Simulation summary

Compound	Symmetry	Method	Result
AgZrF5	Immm	r²SCAN	hole mass parallel to the c-axis 1.2 m0; hole effective mass along the a axis 9.0 m0; b-axis hole effective mass 39 m0
Rb2MgSe2	Ibam	r²SCAN+rVV10	hole mass parallel to the c-axis 1.2 m0; b-axis hole effective mass 1.6 m0; hole effective mass along the a axis 7.3 m0
K2PtS15	Cc	r²SCAN+rVV10	mh* (11° from a) 3.6 m0; b-axis hole effective mass 6.4 m0; hole eff. mass (11° from ab-plane normal) 9.0 m0
Cr(O2)F4	P-1	r²SCAN+rVV10	m*h (4° off [111]) 4.0 m0
RbNa2BeF6	C2/c	r²SCAN	m*h (6° off [101]) 33 m0
Ba2RhOF6	Cc	r²SCAN	hole mass parallel to the c-axis 0.35 m0; b-axis hole effective mass 39 m0; hole effective mass along a* 40 m0
Ca3Al2N4	C2/m	r²SCAN	b-axis hole effective mass 0.49 m0; mh* (5° from a) 3.5 m0; hole eff. mass (5° from ab-plane normal) 36 m0
Na4ThMo4O16	I41/a	r²SCAN	ab-plane hole mass 12 m0; hole mass parallel to the c-axis 11 m0
C15H11ClO4	P21	r²SCAN+rVV10	b-axis hole effective mass 2.6 m0
CsSnPS4	Pnma	r²SCAN+rVV10	hole mass parallel to the c-axis 0.49 m0; b-axis hole effective mass 2.1 m0
LiMn(AsO4)(CO3)	P21	r²SCAN+U	b-axis hole effective mass 5.0 m0; hole mass parallel to the c-axis 14 m0; hole effective mass along a* 18 m0
SrCaSe2	R-3m	r²SCAN+rVV10	ab-plane hole mass 0.80 m0; hole mass parallel to the c-axis 0.78 m0
KCuO	I4/mmm	r²SCAN	ab-plane hole mass 21 m0; hole mass parallel to the c-axis 3.4 m0
Rb2SCl4	I4/mmm	r²SCAN+rVV10	ab-plane hole mass 9.7 m0
CrH16C8O2Br2	P-1	r²SCAN+rVV10	hole effective mass along the a axis 2.7 m0
queitite (Pb4Zn2Si3O11(SO4))	-	r²SCAN	m*h (20° off [101]) 1.7 m0; m*h (13° off [10−1]) 1.9 m0; b-axis hole effective mass 4.7 m0
HgIn4I2Cl2	C2/m	r²SCAN+rVV10	hole effective mass at 6 degrees from the crystallographic c direction 0.13 m0; b-axis hole effective mass 0.17 m0; hole effective mass mh* at 6° from the (100) normal 4.3 m0
Sr2VMoO6	Cmme	r²SCAN+U	hole effective mass along the a axis 1.1 m0; hole mass parallel to the c-axis 5.1 m0; b-axis hole effective mass 17 m0
Ba5Ho8Zn4O21	I4/m	r²SCAN	ab-plane hole mass 5.3 m0; hole mass parallel to the c-axis 0.60 m0
K3ICl2	P-3m1	r²SCAN+rVV10	ab-plane hole mass 1.6 m0
CaMgSbI	R-3m	r²SCAN+rVV10	ab-plane hole mass 0.62 m0
C13H8Cu2N2O5	C2/c	r²SCAN+rVV10	m*h (10° off [101]) 22 m0
Sr3Ag2Sc2O5S2	I4/mmm	r²SCAN	ab-plane hole mass 0.89 m0
C13H12O5	P21	r²SCAN+rVV10	b-axis hole effective mass 8.4 m0; hole effective mass mh* at 8° from the (100) normal 25 m0; hole effective mass at 8 degrees from the crystallographic c direction 29 m0
AgTi4(PO4)6	P-1	r²SCAN	m*h (4° off [1−1−1]) 2.0 m0; m*h (6° off [11−1]) 3.8 m0; m*h (20° off [101]) 35 m0
Ag3In2(AsO4)3	C2/c	r²SCAN	hole effective mass perpendicular to the ab plane 5.5 m0; hole effective mass along the a axis 15 m0
ZrWO4	I41/amd	r²SCAN+U	ab-plane hole mass 2.0 m0; hole mass parallel to the c-axis 5.6 m0
GaCrV2O6	R3	r²SCAN+U	ab-plane hole mass 6.5 m0; hole mass parallel to the c-axis 6.5 m0
Cs2RuCl4F2	I4/mmm	r²SCAN+rVV10	ab-plane hole mass 8.5 m0; hole mass parallel to the c-axis 25 m0
UGeO4	I41/amd	r²SCAN+U	ab-plane hole mass 14 m0; hole mass parallel to the c-axis 16 m0
C2H5N4O3PZn	P21/c	r²SCAN+rVV10	mh* (8° from a) 13 m0; b-axis hole effective mass 31 m0; hole eff. mass (8° from ab-plane normal) 36 m0
KCaTbBr6	P-31c	r²SCAN+rVV10	ab-plane hole mass 14 m0; hole mass parallel to the c-axis 1.3 m0